Calculated properties

At the DFT-PBEsol level, SnTiRh2 (space group I4/mmm, #139) shows an E_f of -0.76 eV per atom.